DFT results

## TaF5 + Si2H6 → Ta(SiH3)F4 + SiH3F (silylation, gas phase)
ωB97X-D3(BJ) results
ΔS‡ (298 K, 1 bar, singlet path, vs. separated reactants): -172.4 J/(mol K)
ZPVE term in the enthalpy barrier for the singlet channel with respect to infinitely separated reactants: 9.6 kJ/mol

## gas-phase proton-transfer reaction Al(C2H5)3 + HI → Al(C2H5)2I + C2H6
ωB97X-D3(BJ) results
ΔS‡ (298 K, 1 bar, singlet path, vs. separated reactants): -150.3 J/(mol K)
ZPVE term in the enthalpy barrier for the singlet channel with respect to infinitely separated reactants: 4.4 kJ/mol

## the gas-phase protolysis TiF4 + HCl → TiClF3 + HF
ωB97X-D3(BJ) results
ΔS‡ (298 K, 1 bar, singlet path, vs. separated reactants): -129.1 J/(mol K)
ZPVE term in the enthalpy barrier for the singlet channel with respect to infinitely separated reactants: 1.4 kJ/mol

## the gas-phase abstraction Ni(tmeda)Cl2 + H → Ni(tmeda)Cl + HCl, tmeda: tetramethylethylenediamine
ωB97X-D3(BJ) results
ΔS‡ (298 K, 1 bar, doublet path, vs. separated reactants): -101.6 J/(mol K)
change in zero-point energy on going from the free reactants to the doublet transition state: 11.6 kJ/mol

## Al(CH3)2Cl + SiH2Cl2 → Al(SiHCl2)(CH3)Cl + CH4 (silylation, gas phase)
ωB97X-D3(BJ) results
ΔS‡ (298 K, 1 bar, singlet path, vs. separated reactants): -162.3 J/(mol K)
ZPVE term in the enthalpy barrier for the singlet channel with respect to infinitely separated reactants: 0.1 kJ/mol

## bimolecular gas-phase exchange TaCl5 + SiH2I2 → TaCl4I + SiH2ClI
ωB97X-D3(BJ) results
ΔS‡ (298 K, 1 bar, singlet path, vs. separated reactants): -180.2 J/(mol K)
ZPVE term in the enthalpy barrier for the singlet channel with respect to infinitely separated reactants: 3.0 kJ/mol

## Zn(CH3)2 + Si2H6 → Zn(SiH3)(CH3) + SiH3CH3 (silylation, gas phase)
ωB97X-D3(BJ) results
ΔS‡ (298 K, 1 bar, singlet path, vs. separated reactants): -152.7 J/(mol K)
ZPVE term in the enthalpy barrier for the singlet channel with respect to infinitely separated reactants: 8.7 kJ/mol

## bimolecular gas-phase exchange SiH2I2 + AlH3 → SiH3I + AlH2I
ωB97X-D3(BJ) results
ΔS‡ (298 K, 1 bar, singlet path, vs. separated reactants): -148.5 J/(mol K)
ZPVE term in the enthalpy barrier for the singlet channel with respect to infinitely separated reactants: 10.8 kJ/mol

## gas-phase abstraction Ru(C6H6)(chd) + H → Ru(cyclo[CH2CHCHCHCHCH])(C6H6) + H2, chd: 1,3-cyclohexadiene
ωB97X-D3(BJ) results
ΔS‡ (298 K, 1 bar, doublet path, vs. separated reactants): -104.4 J/(mol K)
change in zero-point energy on going from the free reactants to the doublet transition state: -6.2 kJ/mol

## gas-phase oxidative addition MoCp(CO)(NO) + CH3CH2I → Mo(C2H5)CpI(CO)(NO)
ωB97X-D3(BJ) (ωB97X-V for some structures) results
ΔS‡ (298 K, 1 bar, singlet path, vs. separated reactants): -185.5 J/(mol K)
ZPVE term in the enthalpy barrier for the singlet channel with respect to infinitely separated reactants: 0.4 kJ/mol

## the gas-phase silylation BCl3 + SiH4 → BCl2SiH3 + HCl
ωB97X-D3(BJ) results
ΔS‡ (298 K, 1 bar, singlet path, vs. separated reactants): -126.2 J/(mol K)
ZPVE term in the enthalpy barrier for the singlet channel with respect to infinitely separated reactants: -1.3 kJ/mol

## gas-phase reaction C6H5NH2 + SiH(NH2)3 → H2 + Si(NH2)3(NHC6H5), second reactant: a molecular model of a hydride on nitride; surface modeled: silicon nitride
ωB97X-D3(BJ) results
ΔS‡ (298 K, 1 bar, singlet path, vs. separated reactants): -191.3 J/(mol K)
ZPVE term in the enthalpy barrier for the singlet channel with respect to infinitely separated reactants: -4.0 kJ/mol

## vapor-phase oxidative addition (OA) step IrCl(CO)3 + NH3 → IrH(NH2)Cl(CO)3
ωB97X-D3(BJ) results
ΔS‡ (298 K, 1 bar, singlet path, vs. separated reactants): -144.9 J/(mol K)
ZPVE term in the enthalpy barrier for the singlet channel with respect to infinitely separated reactants: -3.9 kJ/mol

## vapor-phase oxidative addition (OA) step Pt(CH3)2(CO) + Si2H6 → Pt(SiH3)2(CH3)2(CO)
ωB97X-D3(BJ) results
ΔS‡ (298 K, 1 bar, singlet path, vs. separated reactants): -175.9 J/(mol K)
ZPVE term in the enthalpy barrier for the singlet channel with respect to infinitely separated reactants: 6.5 kJ/mol

## AlCl3 + SiHCl3 → Al(SiCl3)Cl2 + HCl (silylation, gas phase)
ωB97X-D3(BJ) results
ΔS‡ (298 K, 1 bar, singlet path, vs. separated reactants): -154.2 J/(mol K)
ZPVE term in the enthalpy barrier for the singlet channel with respect to infinitely separated reactants: -7.2 kJ/mol

## gas-phase proton-transfer reaction SiCl(CH3)3 + CH3OH → Si(CH3)3(OCH3) + HCl
ωB97X-D3(BJ) results
ΔS‡ (298 K, 1 bar, singlet path, vs. separated reactants): -165.6 J/(mol K)
ZPVE term in the enthalpy barrier for the singlet channel with respect to infinitely separated reactants: 8.0 kJ/mol